Calculated properties

crystal, space group, case, theory, result
orthorhombic HfZrO4, Pmmn, +0.8% strain applied along the [001] axis, PBE, longest Zr–neighbour distance in the first coordination sphere 2.074 Å; average Poisson strain -0.075 %
monoclinic TaZrSe4, P2/m, -, PBE, computed E_gap 0.0 eV
thortveitite-type Cd2As2O7, C2/m, -, PBEsol, harmonic mean of the directional hole effective masses 1.606 m0
orthorhombic In3PAsSb, Imm2, +0.75% isotropic strain within the (100) plane, PBE, "strain energy Es 0.943 meV atom⁻¹; average in-plane normal stress (+ tensile, − compressive) 0.676 GPa"
cubic Fe2Ni, Fm-3m, -, PBEsol, "largest atomic spin magnetic moment 2.727 μ_B; isotropically averaged Drude plasma energy 5.366 eV; bulk resistivity × MFP, directional mean 7.545 10⁻¹⁶ Ω m²"
W7Mo, P-4m2, +1% uniaxial strain along [110], EAM (force field), strain energy Es 1.659 meV atom⁻¹; uniaxial stress (tension positive) 3.218 GPa
ZrTiS2Se2, -, "sheet, +0.5% uniaxial strain along a shortest lattice vector", r2SCAN, "strain energy Es 0.130 meV atom⁻¹; in-plane uniaxial stress (+ tensile, − compressive) 0.361 N/m"
NbP, I41md, +1% biaxial strain in the (100) plane, PBEsol, "strain energy Es 2.863 meV atom⁻¹; average in-plane normal stress (+ tensile, − compressive) 3.064 GPa"